Calculated properties

non-crystalline Al2O3 carrying 7.2 OH per nm² of surface, surface Al atom (bonded to 5 O; 1.9 Å below the adsorbate-free surface's top heavy atom) beside intact adsorbed AlMe2(OiPr), coverage 0.90 per nm² by HSE06 ΔSCF on r2SCAN+rVV10 geometries (remark: its lab check passed, but had no case like this; one small patch, and a learned potential made the glass; the surface is metastable, as it has a lower form; a bond of the surface opens) → Al 2p3/2 binding energy shift relative to the substrate peak 0.67 eV
clean RuAl(110) surface, surface Al atom (bonded to 6 Ru and 3 Al, and to Cl of the adsorbate; level with the adsorbate-free surface's top heavy atom) beside reacted AlCl3 (split into AlCl2 (on Ru) and Cl (on Al and Ru)), coverage 1.00 per nm² by r2SCAN ΔSCF on r2SCAN+rVV10 geometries (remark: its lab check passed, but had no case like this; other products may be lower) → Al 2p3/2 binding energy shift relative to the substrate peak 0.85 eV, Al 2p3/2 CLS in the initial-state approximation, relative to the substrate peak 0.92 eV, ΔBE_final(Al 2p3/2) vs. substrate peak -0.07 eV
bare NiAl(110), surface Al atom (bonded to 6 Ni and 4 Al, and to Cl of the adsorbate; level with the adsorbate-free surface's top heavy atom; one of 2 alike) beside reacted SOCl2 (split into OS (on Al and Ni) and 2 × Cl (on Al and Ni)), coverage 1.08 per nm² by PBEsol ΔSCF on r2SCAN+rVV10 geometries (remark: its lab check passed, but had no case like this; other products may be lower) → Al 2p3/2 binding energy shift relative to the substrate peak 0.18 eV